Pd$_{2}$Cd$_{5}$In [P3m1] by AM05 (remark: doubtful: it includes the strain energy of another functional's geometry) → formation enthalpy -0.25 eV per atom
(101)-oriented HfVAu$_{4}$ surface [P4/mmm], 9.6 Å film by hybrid DFT (HSE06) → magnetization M 0.47 μB per atom